First-principles data

DFT-r2SCAN run on HgZnSe2 [Pna21] finished: bulk modulus K = 57 GPa
r2SCAN, of the electrons alone, at long wavelengths run on MgBe3GeN4 [P3m1] finished: optical birefringence = 0.150, index of refraction (n) = 2.223
r2SCAN+rVV10 run on CuCdAuSiTe4 [Pc] finished: LTC in the direction of easiest heat flow at 300 K from the phonon Boltzmann equation at the r2SCAN level = 0.54 W/m-K
r2SCAN+rVV10 run on Sc4SbTe3 [Pm-3m] finished: formation energy per atom = -1.27 eV per atom